DFT results

## PdPtAuCu2 [Cm], at 10 GPa
r²SCAN results
computed band gap: 0.00 eV

## antifluorite Sr2Si, -1.6% biaxial strain in the (001) plane
HSEsol results
computed band gap: 0.60 eV

## K2Pb2O3 [I213]
DSH+SOC results
computed band gap: 2.36 eV

## RhSbSe [P2_13]
evGW@r²SCAN results
computed band gap: 1.43 eV